Compound	Case	Theory	Remark	Result
O vacancy near the interface of SiO2 on both polar faces of 4H-SiC	0.7 Å into the amorphous SiO2 from interface 2, the C face, (000-1), of 4H-SiC against SiO2, at a site bonded to 1 C + 1 Si	HISS	one site in one model; the defect moves or rebonds away from this site; the same calculation in HSE06 missed its lab check	effective U for charge state -1 -0.84 eV
substitutional N on the O site in amorphous In-Zn-O (In:Zn = 1:3)	where the host O had one 2.02 Å bond to Zn and three bonds to In of 2.11, 2.11 and 2.45 Å	DD-PBE0	a learned potential made the glass; not checked against measurements, and a related check on crystals missed; a single hole may be bound too weakly; one site in one model	effective correlation energy U_eff 0.24 eV
silicon monovacancy near the interface of HfO2 with the (001) face of silicon	8.5 Å into the silicon beneath its HfO2-covered top (001) surface (interface 1), position bonded to 4 Si	r²SCAN	one site in one model; the defect moves or rebonds away from this site; not converged with the cell's size; the same calculation in HSE06 missed its lab check	effective U for charge state 0 0.37 eV; effective U for charge state -1 0.36 eV; effective U for charge state -2 0.71 eV
interstitial O in a-InGaZnO4 cooled at a rate of 3 K ps⁻¹	at a site where it rests at charge 0 as a peroxide ion, with O bonded to Ga at 1.89 Å, Zn at 2.01 Å, Ga at 2.27 Å, and O bonded to Ga at 1.96 Å, Zn at 2.26 Å	HSE06 (relaxed in HSE06)	a learned potential made the glass; not checked against measurements, and a related check on crystals missed; one site in one model	effective correlation energy U_eff 0.06 eV
silicon dangling bond with three silicon back bonds near the interface of lanthanum-doped HfO2 on SiO2/Si(001)	0.7 Å inside the Si from interface 1, where its top (001) surface meets SiO2	HSE06	one site in one model; this method failed its lab check	effective U for charge state 0 0.86 eV
substitutional N on the O site in amorphous In-Ga-O (In:Ga = 2:1)	average of 5 substituted O sites with 2 In and 1 Ga neighbors	HSE06	a learned potential made the glass; not checked against measurements, and a related check on crystals missed; a single hole may be bound too weakly	effective correlation energy U_eff 0.41 eV
Si dangling bond back-bonded to two Si and one O near the interface of the ZrO2/SiO2/Si(001) stack	bottom interface Si(001)/SiO2, no. 4, 0.5 Å on the Si side	TASK	one site in one model; the same calculation in HSE06 failed its lab check	effective U for charge state 0 0.98 eV
interstitial H near the interface of Al2O3 on As-terminated In0.5Ga0.5As(001)	within the In0.5Ga0.5As layer, 1.6 Å from In0.5Ga0.5As–Al2O3 interface 2 at that layer's lower (001) face, As termination, bonding to 1 As at net charge +1 and 1 As at -1	TASK	one site in one model; not converged with the cell's size; the same calculation in HSE06 missed its lab check	effective U for charge state 0 -0.17 eV
(O2)_i in amorphous In–Ga–Zn–O (In:Ga:Zn = 2:1:2)	at the edge of a void, settling at charge 0 as a triplet O2 molecule attached by a 2.36 Å O–Zn bond, the remaining O having zero metal coordination	HSE06	a learned potential made the glass; not checked against measurements, and a related check on crystals missed; one site in one model	effective correlation energy U_eff 0.19 eV
STHs (O-O peroxide defect, q = +2) in a-In-Zn-O (In/Zn = 1/5)	within a few angstroms of a valence-band-edge oxygen atom, originally with zinc neighbors at 1.97, 1.98 and 2.09 Å and one indium at 2.10 Å	HSE06 (relaxed in HSE06)	a learned potential made the glass; not checked against measurements, and a related check on crystals missed; one site in one model	effective correlation energy U_eff -0.64 eV
an interstitial O2 molecule in amorphous In-Ga-Zn oxide (In:Ga:Zn = 3:1:1)	at a site beside a void where it rests at charge 0 as a triplet O2 molecule, with O bonded to no metal, and O bonded to no metal	r²SCAN	a learned potential made the glass; not checked against measurements, and a related check on crystals missed; one site in one model	effective correlation energy U_eff -0.27 eV
a Ge dangling bond (backed by three Ge) near the interface of HfO2 on Ge(001)	0.6 Å into the Ge from interface 2, the lower (001) face of Ge against HfO2	HISS	one site in one model; the same calculation in HSE06 failed its lab check on Si and SiC	effective U for charge state 0 0.41 eV
N on O's site in amorphous In-Ga-Zn oxide (In:Ga:Zn = 5:1:6)	at an O site originally bonded to In at 2.14 Å, In at 2.20 Å, In at 2.21 Å	HSE06 (relaxed in HSE06)	a learned potential made the glass; not checked against measurements, and a related check on crystals missed; one site in one model	effective correlation energy U_eff -0.62 eV
amorphous In-Ga-O (In:Ga = 1:2) containing one interstitial O2 molecule	site: beside a void, form at q = 0: triplet O2, metal bonds: none on either O	DD-PBE0	a learned potential made the glass; not checked against measurements, and a related check on crystals missed; one site in one model; includes a lasting rearrangement of the glass	effective correlation energy U_eff -0.10 eV
interstitial H near the interface of HfO2 on In-terminated InP(001)	0.1 Å into the amorphous HfO2 from interface 2, the lower cation-terminated (001) face of InP against HfO2, bonded to 1 O at charge +1, bonded to 1 O at charge -1	HISS	one site in one model; includes a wider rearrangement of the stack; the H stays a proton, with its electrons on the stack's own atoms; the same calculation in HSE06 missed its lab check	effective U for charge state 0 -0.89 eV
V_N near the Si2N2O/Si(001) interface	0.7 Å deep in the a-Si2N2O layer measured from interface 2, bonded to 3 Si	HSE06	one site in one model; the defect moves or rebonds away from this site; this method missed its lab check	effective U for charge state 0 -0.31 eV